Simulation summary

We ran DFT (r2SCAN) on the A15 Nb3Ga(221) surface in Pm-3n, #223 and found that its electron work function is 3.91 eV.
When the anti-ThCr2Si2-type Gd2BiO2(103) surface is calculated with DFT (r2SCAN), the electron work function is 3.31 eV.
We ran DFT (r2SCAN) on the (111) surface of L12 MnPd3 in Pm-3m and found that its electron work function is 4.74 eV.
We ran DFT (r2SCAN) on the B2 ScMg(210) surface and found that its electron work function is 3.47 eV.
We ran DFT (r2SCAN) on the Ir1 Ni1 Zr1(103) surface in Imma, #74 (ISPIN = 1) and found that its electron work function is 4.14 eV.
We ran DFT (r2SCAN) on the As1 In1 Te3(100) surface in P21/m, #11 and found that its electron work function is 4.72 eV.
We ran DFT (r2SCAN) on the Al3 Rh1 Tb2(11-22) surface in P63/mmc, #194 and found that its electron work function is 3.58 eV.
When the Bi4 In4 K3(001) surface in C2/m, #12 is calculated with r²SCAN+rVV10, the electron work function is 3.57 eV.